First-principles data

At the DFT (r2SCAN) level, the (10$\bar{1}$1) surface of Ag$_{7}$Cu$_{2}$ [R$\bar{3}$] (8.3 Å thick film) shows an E$_{surf}$ of 1.13 J/m2.
According to r2SCAN+D3(BJ)+SOC, the (11-20) surface of Hf2NbMoC4 [R3m] (6.4 Å film) (remark: doubtful: it includes the strain energy of another functional's geometry) has an E$_{surf}$ of 3.56 J/m2.
According to r2SCAN+D3(BJ)-ATM, the (10$\bar{1}$0) surface of CdZn$_{2}$S$_{3}$ [P31m] (11.7 Å thick film) has an E$_{surf}$ of 0.55 J/m2.
At the PET-MAD-S 1.6 (machine-learned potential) level, the (0 0 1) surface of RbTlAu$_{2}$I$_{4}$ [I222] (8.7 Å thick film) shows an E$_{surf}$ of 0.11 J/m2.